With HSE12s, we obtain for a (10-10)-oriented surface of hexagonal Bi2PdY6 (#189) (21.7 Å thick) (remark: doubtful: it includes the strain energy of another functional's geometry) a surface energy of 0.80 J/m2. Calculations on the (10-10) surface of CePd2In (P63/mmc) (4.0 Å film) with PET-OMat-S (machine-learned potential) yield a surface energy of 0.88 J/m2.